* Rb2AgSbCl6 (space group Fm-3m): derived from HSE06 under pressure (with r2SCAN+rVV10's cells and pressures) size of the slope of the HSE06 band gap with the logarithm of the volume 2.69 eV
* Rb2LiInBr6 (space group Fm-3m): derived from HSE06 under pressure (with r2SCAN+rVV10's cells and pressures) size of the slope of the HSE06 band gap with the logarithm of the volume 0.99 eV
* Rb2AgIrBr6 (space group P-3m1): derived from HSE06 under pressure (with r2SCAN+rVV10's cells and pressures) size of the slope of the HSE06 band gap with the logarithm of the volume 2.49 eV